{"compound": "PdRhTe2", "space_group": "#51", "method": "DFT-r2SCAN", "D_calc [g/cm^3]": 9.20, "cohesive energy [eV atom⁻¹]": 3.87, "total DOS at the Fermi energy [per eV per atom]": 0.692}